Simulation summary

rev-vdW-DF2 predicts that H2O* dissociation to OH* + H* at the (111) surface of copper (remark: not checked against measurements) has a reaction energy with each species adsorbed separately of 0.01 eV.
B2GP-PLYP-D3(BJ)//ωB97X-D3(BJ) gives ion-pair production in the gas phase (e + RuOF4 → O⁺ + RuF4⁻ + e) (remark: not checked against measurements) a thermochemical reaction threshold ΔE(0 K) of 13.16 eV.
HSE predicts that L12 Mg3In (space group Pm-3m) (remark: not checked against measurements) has a combined area of the spin-up and spin-down Fermi surfaces of 32.8 Å⁻², an average Fermi velocity of 13.1 ×10⁵ m/s and a DOS at E_F of 0.357 states/(eV atom).
r2SCAN + a Boltzmann size-effect model gives 3C-elemental silver ((110)-oriented single crystal, current in the (110) plane at 90° to [1-10], completely diffuse boundary scattering at the surfaces) a film resistivity ρ at t = 5 nm, T = 295 K of 10.8 micro-ohm cm, a film resistivity ρ at t = 10 nm, T = 295 K of 6.57 micro-ohm cm and a film resistivity ρ at t = 20 nm, T = 295 K of 4.22 micro-ohm cm.
r²SCAN gives GaAs (space group F-43m) doped with 6.9×10²⁰ cm⁻³ Ge occupying 3.12% of the As sublattice (neutral dopants on a regular lattice, r2SCAN cell of the dopant-free crystal, SOC off) (remark: the same calculation in HSE06 missed its lab check) an absorption-edge blueshift of 0.361 eV, a hole optical mass of 0.405 m₀ and a Drude plasma frequency of 1.53 eV.
ωB97M-V//ωB97X-D3(BJ) predicts that gaseous Mo(O)Me⁻ (triplet, anion of: methyloxomolybdenum) (remark: the singlet is spin-contaminated, so the true gap is probably about twice this; a ground state's spin is unsure) has a relative electronic energy of the singlet (triplet = 0) of 0.33 eV.
r2SCAN ΔSCF gives the vacancy-Si pair (Va(Al)–Si(Al)) in corundum (aluminium oxide) (charge -2, atom: O with 1 Si at 1.76 Å and 2 Al at 1.80 to 1.81 Å, 1.8 Å from the defect) (remark: such values missed their lab check) an O 1s BE shift vs. pristine crystal of -0.89 eV, an initial-state term of ΔE_B(O 1s) (defective minus perfect crystal) of -1.02 eV and a final-state contribution to the O 1s core-level shift relative to the perfect crystal of 0.13 eV.
r²SCAN predicts that an O atom (bonded to 3 In and 1 Zn; 2.68 Å from the defect) at an O vacancy holding one H (charge -1; as H on metal; the missing O was bonded to 3 In and 1 Zn; nearest metals In at 1.8 Å, In at 2.0 Å, Zn at 2.1 Å, In at 3.2 Å and In at 3.4 Å) in amorphous In-Zn-O with In:Zn = 2:1 (remark: such values missed their lab check; a learned potential made the glass; it may ionize in a larger cell; metals trap two of the electrons, and in HSE06 such forms are almost never as stable as charge +1; includes a lasting rearrangement of the glass) has an oxygen-17 quadrupolar coupling C_Q of -1.34 MHz and an asymmetry η_Q of the quadrupole coupling tensor of 0.67.
r²SCAN predicts that a Ga atom (bonded to 4 O; 3.64 Å from the defect) at interstitial H (charge -1; as a hydroxyl; nearest metals Ga at 2.6 Å, Ga at 2.6 Å, Ga at 2.8 Å, Ga at 2.9 Å and Ga at 3.1 Å) in Ga2O3 in the amorphous phase (remark: not checked against measurements; a learned potential made the glass; metals trap two of the electrons, and in HSE06 such forms are almost never as stable as charge +1; includes a lasting rearrangement of the glass; without the cell's charged background, about 0.2 eV higher per unit of positive charge; with the core hole its sign may differ) has an initial-state ΔBE(Ga 1s) vs. the Ga mean in the defect-free film of 0.14 eV and an initial-state contribution to the Ga 1s binding energy shift, referenced to the same atom with no defect present of -0.14 eV.
HSE06 on r2SCAN+rVV10 geometries predicts that polar orthorhombic ZrO2 (space group 29) with cation-site Ba at 6.25% and compensating O vacancies on 3.12% of the O sublattice ((001) layer biaxially strained by -2%, one Zr30Ba2O62 quasirandom cell, no configurational averaging) (remark: not checked against measurements) has a theoretical energy gap (counting any defect levels) of 5.24 eV.
r2SCAN on HSE06 geometries predicts that the H-B pair (H(i)–B(Si)) in 4H-silicon carbide (4H polytype, charge -1, spin 1/2, on the hexagonal site of Si, about C3v symmetry, nucleus: Si with 4 C at 1.87 to 1.91 Å, 2.55 Å from the atom with the most spin, mean of 3 alike) has a net unpaired spin inside the atomic Voronoi polyhedron of 0.048 electrons.
HSE06 on r2SCAN geometries predicts that an O atom (bonded to 2 In and 2 Ga at 1.87 to 2.56 Å) in amorphous In-Ga-Zn oxide (In:Ga:Zn = 3:1:1) (defect-free, quenched sample 2) (remark: such values missed their lab check; a learned potential made the glass) has an oxygen-17 quadrupolar coupling C_Q of 4.58 MHz.
RPBE ΔSCF on r2SCAN+rVV10 geometries gives an F atom (in F3Si; bonded to Si; one of 2 alike) of reacted SiF4 (split into F3Si (on Ru) and F (on Al and Ru)) on clean (110)-oriented RuAl surface (θ = 1.00 nm⁻²) (remark: not checked against measurements; other products may be lower) a F 1s CLS vs. Si-bonded F in gas-phase SiF4 (WF of the adsorbate-free surface added) of -4.59 eV.
scalar-relativistic ωB97M-V gives a free pair of neutral oxygen and molybdenum atoms (collision: head-on, energy: CM frame, electronic state: lowest found) (remark: not checked against measurements) a classical turning point at 1 eV of 1.294 Å, a classical turning point at 3 eV of 1.256 Å, a classical turning point at 10 eV of 1.162 Å, a classical turning point at 30 eV of 1.020 Å, a classical turning point at 100 eV of 0.826 Å and a classical turning point at 300 eV of 0.643 Å.
DD-RSH-CAM gives a substitutional P impurity at the Al site in ordered In0.75Al0.25As (space group P-43m, No. 215) (ordered phase of the alloy) an emission FWHM at room temperature for hole capture in charge state +1 of 0.26 eV.
ωB97M-V/C-PCM//B3LYP-D4 predicts that the aqueous cleavage of the Si-N bond of Si(OPO(OH)2)(OH)2-NHSiH3 (a cluster model of nitride in phosphoric acid) by acid hydrolysis with H3O⁺ (associative pathway, 3 additional explicit waters, etchant concentration 1 mol/L) (remark: this method missed its lab check) has a relative Gibbs energy of the post-reaction complex (25 °C, separated reactants as zero) of -54.6 kJ mol⁻¹.
HSE06 on r2SCAN+rVV10 geometries gives a substrate-free Hf0.5Zr0.5O2 film 6 cation layers thick, cut parallel to the (100) plane of the antipolar Pbca crystal (indices in the a, b, c = 10.0, 5.2, 5.1 Å setting, Hf/Zr alternating plane by plane, after adsorption of 1 H2O per side per 27 Å² cell) (remark: the same calculation in r2SCAN+rVV10 missed its lab check) a surface energy per unit area (mean of both faces, relative to the crystal and free H2O at 0 K) of 0.80 J/m2 and a mean H2O uptake energy per molecule, relative to the adsorbate-free film (negative if downhill) of -1.732 eV.
ωB97M-V/SMD//B3LYP-D4 gives the aqueous cleavage of the Ge-O bond of GeF3-OSiH3 (a cluster model of SiGe's oxide) by H2O2 (keeping its O-O bond) (3 further explicit waters, etchant at 1 mol/L, associative path) (remark: this method missed its lab check) a relative Gibbs energy of the post-reaction complex (25 °C, separated reactants as zero) of 3.1 kJ mol⁻¹.
r2SCAN with HSE06 band edges predicts that a substitutional Cl impurity at the Si site in β-molybdenum disilicide (each chemical potential set to the energy per atom of the pure element) (remark: an unsure finite-size correction; not checked against measurements) has a defect formation energy E^f for a mid-gap Fermi level of 4.36 eV and a ground-state defect charge for E_F − E_V = E_g/2 of -1 e.
HSE06 (partly with r2SCAN force constants) + T-matrix and Boltzmann transport gives a substitutional O impurity at the P site in c-boron phosphide (off-centre O configuration, q = -1, n_def = 1 × 10^20 cm^-3, phonon–electron scattering omitted) (remark: the same calculation in r2SCAN missed its lab check on dopants that give free carriers; from a small supercell, whose images affect the defect strongly) a lattice thermal conductivity at room temperature with a boundary scattering length of 20 nm of 25.5 W m-1 K-1, a lattice thermal conductivity at room temperature with a boundary scattering length of 100 nm of 51.3 W m-1 K-1 and a lattice thermal conductivity at room temperature with a boundary scattering length of 1000 nm of 83.1 W m-1 K-1.
unimolecular rate theory on ωB97M-V//PBE0-D3(BJ) predicts that gaseous WF4 (10 Pa in 100 Pa N2) (remark: this method missed its lab check on main-group rates; the fastest channel needs a change of spin, so may be far slower) has a lg(k_upper / s⁻¹) at 100 °C, one-step unimolecular decomposition, sum over channels of -55.1, a lg(k_upper / s⁻¹) at 200 °C, one-step unimolecular decomposition, sum over channels of -40.0, a lg(k_upper / s⁻¹) at 300 °C, one-step unimolecular decomposition, sum over channels of -30.3 and a lg(k_upper / s⁻¹) at 400 °C, one-step unimolecular decomposition, sum over channels of -23.6.
RPBE + defect scattering theory predicts that off-center H on Rh's site in RhSi (space group Pnma) (remark: not checked against measurements; only the initial slope, as a whole at.% may add far less) has an isotropic average of the dilute-limit defect resistivity per at.% of 157 μΩ cm per at.%.
rev-vdW-DF2 gives RuOF4_ads + SiH3_ads → RuOF3_ads + SiH3F_ads over Ru(0001) (remark: this method missed its lab check; only an estimate, as no saddle converged; a reactant or product has no intact minimum) a barrier height from the separately adsorbed reactants of 0.54 eV.
r2SCAN-D4//ωB97X-D3(BJ) gives gas-phase dissociative ionisation to a cation made up of loosely bound fragments (SnH2(NH3) + e⁻ → SnH2⁺ + NH3 + 2e⁻) (remark: not checked against measurements) a thermochemical reaction threshold ΔE(0 K) of 8.70 eV.